Computed values

Formula & Space group & Case & experiment & Functional & Remark & Result \\
\hline
cristobalite-type AsBO$_4$ & - & $\mathrm{Be_{B}}$ defect & - & HSE & - & (0/−) defect level above the top of the valence band 1.45 eV; (0/−) defect level below the bottom of the conduction band 5.41 eV \\
Na3OCl & Pm-3m & interstitial Na & - & HSE & - & (+/0) defect level above the top of the valence band 3.56 eV; (+/0) defect level below the bottom of the conduction band 0.03 eV \\
monoclinic Cu$_2$S$_2$Se$_2$SiZn & C2, monoclinic & $\mathrm{F_{S}}$ defect & - & HSE & - & (+/−) defect level above the top of the valence band 1.54 eV; (+/−) defect level below the bottom of the conduction band 0.52 eV \\
monoclinic As$_2$IrRhTi$_2$ & Pm, monoclinic & $\mathrm{O_{As}}$ defect, at (0.37, 0, 0.12), Wyckoff 1a & - & HSE & - & (−/2−) defect level above the top of the valence band 0.98 eV; (−/2−) defect level below the bottom of the conduction band 0.75 eV; (2−/3−) defect level above the top of the valence band 1.38 eV; (2−/3−) defect level below the bottom of the conduction band 0.35 eV \\
rhombohedral CdGa$_4$Sb$_4$Se & R3m, rhombohedral & $\mathrm{Ga_{Cd}}$ defect & - & r2SCAN+rVV10 with HSE06 band edges & - & (+/0) defect level above the top of the valence band 0.79 eV; (+/0) defect level below the bottom of the conduction band 0.01 eV \\
zinc-blende ZnSe & F-43m & Li on Zn's site & ZnSe (F-43m): defect level above the valence band 114 meV, or 0.114 eV (for Li, acceptor, cation site) & HSE & - & (0/−) defect level above the top of the valence band 0.11 eV; (0/−) defect level below the bottom of the conduction band 2.31 eV \\
K3AlAs2 & P-1 & Se on As's site, site 2i at 0.13 0.91 0.54 & - & HSE & - & (+/0) defect level above the top of the valence band 1.12 eV; (+/0) defect level below the bottom of the conduction band 0.03 eV \\
CaF2 & Fm-3m & Na on Ca's site next to Y on Ca's site & - & HSE & the host may rearrange around Na_Ca–Y_Ca(-2) & (0/2−) defect level above the top of the valence band 9.24 eV; (0/2−) defect level below the bottom of the conduction band 0.22 eV \\
Ba2MgC6O6N6 & R-3 & F on O's site & - & r2SCAN with HSE06 band edges & further charges may be stable & (+/−) defect level above the top of the valence band 3.87 eV; (+/−) defect level below the bottom of the conduction band 1.83 eV \\
MgBeO2 & Pna21 & N on O's site, site 4a at 0.11 0.15 0.43 & - & HSE & - & (3+/2+) defect level above the top of the valence band 0.66 eV; (3+/2+) defect level below the bottom of the conduction band 5.89 eV; (2+/+) defect level above the top of the valence band 1.09 eV; (2+/+) defect level below the bottom of the conduction band 5.46 eV; (+/0) defect level above the top of the valence band 1.38 eV; (+/0) defect level below the bottom of the conduction band 5.18 eV \\
alpha-quartz SiO2 & P3221 & C on O's site next to a vacancy of O & - & r²SCAN & C_O–v_O(0) has rearranged away from the named sites; C_O–v_O(-1) has rearranged away from the named sites & (0/−) defect level above the top of the valence band 3.55 eV \\
Mg2BrCl3 & R-3m & interstitial Cl & - & HSE & - & (+/0) defect level above the top of the valence band 2.06 eV; (+/0) defect level below the bottom of the conduction band 4.46 eV; (0/−) defect level above the top of the valence band 2.46 eV; (0/−) defect level below the bottom of the conduction band 4.06 eV \\
tetragonal BH$_4$Na & P4$_2$/nmc, tetragonal & $\mathrm{Cu_{i}}$ defect & - & HSE & further charges may be stable & (3+/2+) defect level above the top of the valence band 0.87 eV; (3+/2+) defect level below the bottom of the conduction band 6.75 eV; (2+/+) defect level above the top of the valence band 0.87 eV; (2+/+) defect level below the bottom of the conduction band 6.74 eV; (+/−) defect level above the top of the valence band 6.10 eV; (+/−) defect level below the bottom of the conduction band 1.52 eV \\
cubic perovskite O$_3$SiSr & - & $\mathrm{Li_{Sr}}$ defect & - & DD-RSH-CAM & further charges may be stable & (+/−) defect level above the top of the valence band 1.20 eV; (+/−) defect level below the bottom of the conduction band 4.93 eV \\
Mg2VN3 & Cmc21 & interstitial N & - & HSE & - & (+/0) defect level above the top of the valence band 0.84 eV; (+/0) defect level below the bottom of the conduction band 2.21 eV; (0/−) defect level above the top of the valence band 2.54 eV; (0/−) defect level below the bottom of the conduction band 0.52 eV \\
monoclinic Ag$_2$CdSe$_2$SiTe$_2$ & C2, monoclinic & $\mathrm{Vac_{Se}}$ defect & - & r2SCAN+rVV10 with HSE06 band edges & - & (0/−) defect level above the top of the valence band 1.09 eV; (0/−) defect level below the bottom of the conduction band 0.24 eV \\